DFT results

Formula	Symmetry	Method	Bulk modulus [GPa]
hexagonal Rb₂C₁₄(CO₃)	P6̄, #174	r2SCAN+rVV10	100